{"formula": "bixbyite indium oxide", "sg": "Ia3̄", "case": "Mg_In, C2 site of the In sublattice, net charge +1, 1x10^20 defects per cm^3, RTA solution at 300 K, ignoring scattering by free electrons and holes", "xc": "r²SCAN + T-matrix and Boltzmann transport", "remark": "this method missed its lab check on dopants that give free carriers; the defect's scattering is probably a little low", "frequency below which phonons carry 50% of the heat [THz]": 1.3, "MFP at the 50% point of the phonon thermal conductivity accumulation function [nm]": 120}
{"formula": "2H-MoTe2", "sg": "P63/mmc", "case": "interstitial Mg", "xc": "r²SCAN+rVV10 with HSE06 band edges", "remark": "a lower state may be missing; a charge may not be stable", "ε(+/2+) − Ev [eV]": 0.97, "Ec − ε(+/2+) [eV]": 0.22}
{"formula": "F adatom on Al(111)", "case": "2.0 fluorine atoms per square nanometre, energetically most favourable site", "xc": "rev-vdW-DF2", "remark": "has an imaginary mode, so a lower structure may lie near", "F z-coordinate relative to the top atoms of the clean slab (positive towards vacuum) [Å]": 2.37, "distance from the fluorine atom to its nearest aluminum neighbor [Å]": 1.70, "Bader net atomic charge Q(F) [e]": -0.87}
{"formula": "hexagonal Pt₅Ba", "sg": "P6/mmm", "case": "structure optimized with r2SCAN", "xc": "PBEsol + Boltzmann transport with a constant mean free path", "remark": "not checked against measurements", "[ρ(B) − ρ(0)]/ρ(0) (orbital, B ⊥ J, mean of three axes, Bλ = 100 T nm) [%]": 3.2, "[ρ(B) − ρ(0)]/ρ(0) (orbital, B ⊥ J, mean of three axes, Bλ = 1000 T nm) [%]": 60, "orbital contribution to the longitudinal magnetoresistance at Bλ = 100 T nm, averaged over x, y and z [%]": 1.3, "orbital contribution to the longitudinal magnetoresistance at Bλ = 1000 T nm, averaged over x, y and z [%]": 14}
{"formula": "HfO₂/SiO₂ on strained Si₀.₅Ge₀.₅(001) with the in-plane lattice constant of Si", "case": "mean line of the regular Si atoms inside the amorphous SiO2 on the channel's lower face in a stack", "xc": "HSE06 ΔSCF", "remark": "one small model of the interface; the alloy is an ordered stand-in; includes this model's interface dipole", "E_VBM(Si₀.₅Ge₀.₅) − ECL(Si 2p), calibrated to one measured line [eV]": 103.57}
{"formula": "gaseous FeI2(CO)4⁻", "case": "doublet, anion of: tetracarbonyldiiodoiron", "xc": "ωB97X-D3(BJ)", "largest C–Fe–I bond angle [degrees]": 91, "angle I-Fe-I [degrees]": 180}
{"formula": "gas-phase dissociative electron attachment e⁻ + AsCl2(OEt) → AsCl2 + OEt⁻", "xc": "PBE0-D3(BJ)//ωB97X-D3(BJ)", "remark": "not checked against measurements", "minimum energy thermochemically required for the reaction at 0 K [eV]": 1.53}
{"formula": "elementary step CHNH* → HCN* + H* at the Al/Sc-terminated (111) surface of Al₃Sc", "xc": "RPBE//rev-vdW-DF2", "activation energy from the adsorbed reactant [eV]": 1.23}
{"formula": "tetragonal PbTiO3", "sg": "P4mm", "case": "interstitial Cl", "xc": "r²SCAN with HSE06 band edges", "remark": "a lower state may be missing; the guest may have taken a host atom's site; the host's gap is unsure; the carriers probably lie mostly on the host's atoms", "ε(-/+) − Ev [eV]": 1.03, "Ec − ε(-/+) [eV]": 2.03}
{"formula": "surface reaction CH₃C(CH₂)CHC(CH₃)CH₂O* + O* ⟶ CH₃C(CH)CHC(CH₃)CH₂O* + OH* on the Ru(101̄1) slab", "xc": "harmonic transition-state theory on optB88-vdW//rev-vdW-DF2", "remark": "the same calculation in rev-vdW-DF2 missed its lab check on barriers", "base-10 logarithm of the per-site forward rate constant in s⁻¹ at 200 °C and unit coverages": 0.6, "base-10 logarithm of the per-site forward rate constant in s⁻¹ at 300 °C and unit coverages": 2.8, "base-10 logarithm of the per-site forward rate constant in s⁻¹ at 400 °C and unit coverages": 4.4, "lg(k_rev/s⁻¹) at 300 °C, site-normalised, unit coverages": 3.2}
{"formula": "gas-phase dissociation SiCl3(NMe2)⁺ → SiCl2(NMe2) + Cl⁺", "xc": "ωB97M-V//ωB97X-D3(BJ)", "remark": "not checked against measurements", "ΔE_diss(0 K) [eV]": 9.23}
{"formula": "gaseous CrO(OH)⁻", "case": "quintet, anion of: hydroxooxochromium", "xc": "r²SCAN-D4//ωB97X-D3(BJ)", "spin-state splitting E_triplet − E_quintet (no ZPE) [eV]": 0.46}
{"formula": "double-layer WSSe with AbA BcB stacking order and Se-terminated outer surfaces (planes Se, W, S, S, W, Se)", "case": "sites labeled bottom to top, uppercase for anions, external vertical field D/ε0, upward taken as positive, frozen geometry, potential in the vacuum above minus that below, external linear potential removed", "xc": "DFT (LDA)", "remark": "not checked against measurements", "electrostatic potential jump at a displacement field of 2 V/nm [mV]": 2063.6}
{"formula": "monoclinic ordered Sc₀.₁₂₅Al₀.₈₇₅N", "sg": "Cm", "case": "C_N, ordered alloy, Wyckoff 4b, NN: 3 Al + 1 Sc, d_avg = 1.91 Å", "xc": "G0W0@r²SCAN + r²SCAN relaxation energies", "remark": "the host's gap may be too narrow; not converged with the cell's size; not checked against measurements", "ε(-/0) − Ev [eV]": 2.83}
{"formula": "aqueous C2H2O4", "case": "singlet, protonated at carboxyl O ×2; ligand, in any protonation state: oxalate", "xc": "B3LYP-D4/C-PCM with 12 explicit outer waters", "⟨nHB⟩ donated to outer-shell waters": 2, "mean number of hydrogen bonds donated to the solute by outer-shell water molecules": 3}
{"formula": "I + Lu system (two neutral atoms in free space)", "case": "most stable electronic state found within the spin-unrestricted approach", "xc": "scalar-relativistic r²SCAN", "⟨S²⟩ at 0.4 Å": 1.00, "⟨S²⟩ at 0.45 Å": 2.00, "⟨S²⟩ at 0.5 Å": 0.00, "⟨S²⟩ at 0.6 Å": 0.00, "⟨S²⟩ at 0.7 Å": 0.00, "⟨S²⟩ at 0.8 Å": 0.00}
{"formula": "trigonal yttrium oxyfluoride", "case": "Gd_Y, atoms exchanged with reservoirs of the pure elements", "xc": "r²SCAN with HSE06 band edges", "remark": "the guest's 4f shell is frozen; not checked against measurements", "defect formation energy at mid-gap [eV]": 0.23, "ground-state defect charge for EF − EV = Eg/2 [e]": 0.00}
{"formula": "H_O (one H on an O site) in amorphous In-Ga-Zn oxide with In:Ga:Zn = 1:1:2", "case": "site-averaged", "xc": "HSE06 (relaxed in HSE06)", "remark": "a learned potential made the glass; not checked against measurements; the RPA puts such levels lower in energy; some of its traps are shallow in r2SCAN, and may ionise in a larger cell", "Ec − ε(-/+) [eV]": -0.52, "E_CBM − ε(+1/-1), with any energy-lowering hop made in each charge state [eV]": -0.67}
{"formula": "interstitial Y in a-SiCN:H with 39 at.% H", "case": "averaged over cells with only the lowest-energy site of each counted", "xc": "HSE06 on r²SCAN geometries", "remark": "not checked against measurements; the glass is a bond-switching model", "ε(+/3+) − Ev [eV]": 0.76, "ε(0/+) − Ev [eV]": 3.47}
{"formula": "O₂ interstitial in amorphous Ga-Zn oxide with a cation ratio of Ga:Zn = 5:1", "case": "site by a void, relaxed structure for q = 0: triplet O₂, zero metal coordination on each O", "xc": "DFT-HSE06", "remark": "a learned potential made the glass; not checked against measurements, and a related check on crystals missed; one site in one model", "effective Hubbard correlation energy U of the defect [eV]": 0.44}
{"formula": "a shorted capacitor of polar (Pca21) HfO2 (001) between Si-ended NiSi2(001) electrodes", "case": "8 cation planes thick, fluorite-type NiSi2 strained to fit the film, abrupt single-domain model, polarization counted from cubic fluorite", "xc": "r²SCAN+rVV10", "remark": "not checked against measurements", "electrode ε2 (lower principal value, matched to film, tensile +) [%]": -6.7, "algebraically larger principal strain of the electrode made commensurate with the film (compression negative) [%]": -2.8}
{"formula": "gas-phase dissociation Nb(NtBu)H3 → Nb(NtBu)H2 + H", "xc": "ωB97M-V//ωB97X-D3(BJ)", "remark": "not checked against measurements", "ΔE_diss(0 K) [eV]": 3.02}
{"formula": "bare Ir(111) slab", "case": "surface Ir atom (bonded to 9 Ir, and to Cl of the adsorbate; 0.1 Å above the adsorbate-free surface's top heavy atom; one of 2 alike) beside intact adsorbed ZrCl4, 0.98 nm⁻² coverage", "xc": "r²SCAN on r²SCAN+rVV10 geometries", "Ir Bader charge (ground state) [e]": 0.05, "atoms-in-molecules (AIM) charge on Ir with the core vacancy present and its charge counted [e]": -0.10}
{"formula": "one Cl₂ molecule + free-standing holey graphene (ten-atom vacancy of two fused rings, 8 rim atoms each decorated with a single H)", "xc": "r²SCAN+rVV10", "remark": "r2SCAN+rVV10 missed its lab check on the few such cases measured; Cl comes free of the sheet; one such state, which may not be the lowest", "energy relative to the free gas (dissociated) [eV]": -1.12}
{"formula": "the gas-phase dissociative electron attachment e⁻ + SbHF2 → SbHF + F⁻", "xc": "r²SCAN-D4//ωB97X-D3(BJ)", "remark": "not checked against measurements", "minimum energy thermochemically required for the reaction at 0 K [eV]": 1.34}
{"formula": "cubic tantalum", "sg": "Im3̄m", "case": "Clᵢ, P_Cl₂ = 1 bar, solid solution only, compounds not considered", "xc": "PBEsol on rescaled r²SCAN geometries", "remark": "not checked against measurements", "log₁₀ solubility of Cl (Cl/host atomic ratio) at 100 °C": -26.6, "log₁₀ solubility of Cl (Cl/host atomic ratio) at 400 °C": -16.7, "log₁₀ solubility of Cl (Cl/host atomic ratio) at 800 °C": -12.1}
{"formula": "rearranged form of bare β-Ga2O3(010)", "case": "recoil ejection of O from the surface, 1.37 nm² slab at 0 K, outermost O launched along the outward normal, 2 bonds to substrate Ga", "xc": "RPBE on r²SCAN geometries", "remark": "not checked against measurements", "energy cost of removing a neutral oxygen atom with all atomic positions fixed [eV]": 5.84}
{"formula": "the Σ9 (771)/(-5-57)[1-10] asymmetric tilt grain boundary in rock-salt TiN", "xc": "DFT-r2SCAN", "remark": "not checked against measurements", "bulk cleavage energy on the grain boundary planes [J/m²]": 6.29}
{"formula": "amorphous Al2O3 with 7.2 OH per nm²", "case": "C atom (in C2F3O2; bonded to 2 O and C) of reacted CF3COOH (split into C2F3O2 (on Al) and H (on O)), coverage 0.90 per nm²", "xc": "r²SCAN+rVV10", "remark": "one small patch, and a learned potential made the glass; the surface is metastable, as it has a lower form; other products may be lower", "min. C-O bond distance [Å]": 1.24, "largest bond length d(C–O) [Å]": 1.26, "r(C-C) [Å]": 1.55, "height h above the top non-H atom of the adsorbate-free slab [Å]": 0.7}
{"formula": "amorphous InGaZnO4 of low density (4.75 g/cm³)", "case": "In atom (with a share of the trapped electrons; neighbours O at 2.15, 2.22, 2.23 and 2.23 Å; nearest metal Ga at 2.71 Å; 5.23 Å from the defect) at an O vacancy holding one H (charge -1; as H on metal; the missing O was bonded to 2 Ga and 1 Zn; nearest metals Zn at 1.7 Å, Ga at 1.7 Å, Ga at 2.9 Å, Ga at 3.5 Å and In at 3.8 Å)", "xc": "HSE06 on r²SCAN geometries", "remark": "such values missed their lab check, which had only other elements; a learned potential made the glass; metals trap two of the electrons, and in HSE06 such forms are almost never as stable as charge +1; the sign means little, as η is near 1", "¹¹⁵In nuclear quadrupole coupling constant (C_Q) [MHz]": 119, "asymmetry ηQ of the quadrupole coupling tensor": 0.91}
{"formula": "TiO₂ in the rutile structure with Al on 1 of the Ti sites and F on 1 of the O sites in 8 formula units", "case": "(101) film strained to lattice-match RuO₂, minimum-energy configuration among those sampled, P1 space group, ideal rutile coordinate system", "xc": "r²SCAN+rVV10", "remark": "not checked against measurements; for one orientation of the dopants; undoped rutile TiO2 comes out much too soft; includes local shifts around the defects", "avg. Ti polar shift ∥ a [Å]": 0.010, "mean Ti polar displacement along the b axis [Å]": 0.012, "average polar displacement of Ti along c [Å]": 0.051, "ionic polarization P_ion (nominal charges) [μC/cm²]": 9.0}
{"formula": "an isolated pair of neutral C and Bi atoms", "case": "lowest electronic state found, classical scattering by the repulsive part of the potential, by centre-of-mass energy", "xc": "scalar-relativistic MP2", "remark": "not checked against measurements", "momentum transfer cross-section σmt at a collision energy of 100 eV [Å²]": 3.12, "momentum transfer cross-section σmt at a collision energy of 300 eV [Å²]": 1.83, "momentum transfer cross-section σmt at a collision energy of 1000 eV [Å²]": 0.901, "momentum transfer cross-section σmt at a collision energy of 3000 eV [Å²]": 0.415}